Simulation summary

Formula & Symmetry & System & Theory & Result \\
\hline
MnCr$_2$GeSe$_6$ & R3 & - & r²SCAN+rVV10 & density of states within about 0.4 eV of the Fermi level 0.344 states/eV per atom; spin polarisation near the Fermi level 39.30 %; largest spin moment on one atom 4.019 μB \\
Pd$_3$Te$_2$ & R32 & (0001)-oriented surface, 5.3 Å film & r²SCAN+rVV10 & density of states within about 0.2 eV of the Fermi level 0.749 states/eV per atom \\
Zr$_4$CSb$_2$As & P$\bar{3}$m1 & (11$\bar{2}$0)-oriented surface, 5.4 Å film & GGA-PBEsol & density of states within about 0.2 eV of the Fermi level 0.557 states/eV per atom \\
Sr$_2$Mn$_2$OSe$_2$F$_2$ & I4/mmm & sulfur substituting for selenium, 1 in 8 & GGA-PBEsol & net spin moment of the cell 0.000 μB; largest spin moment on one atom 3.817 μB \\